DFT-PBE run on CoSi (Pmmn) finished: N(E) within ~0.2 eV of EF = 0.604 states/eV per atom, ⟨vF⟩ = 2.851 10⁵ m/s, spin polarisation near the Fermi level = 5.03 %, highest spin moment of any atom = 0.446 μ_B
DFT-PBEsol run on Ge1 Sc2 Se2 Te2 (No. 119), at a pressure of 4 GPa finished: lattice parameter a = 5.482 angstrom, c-axis length = 11.17 angstrom, theoretical density = 5.698 g cm⁻³, average nearest-neighbor distance = 2.730 angstrom, shortest Sc–neighbor distance in the first coordination shell = 2.716 angstrom, maximum distance from Sc to its first-shell neighbors = 2.769 angstrom
DFT-PBEsol run on In1 Ni2 O6 Sb1 (No. 146) (remark: not the ground state) finished: mean atomic volume = 11.0 A^3/atom
rev-vdW-DF2 run on H12CuSnN2O6 (P-1), +3% biaxial strain in the (100) plane, other dimensions held finished: magnetization M = 0.05 μB/atom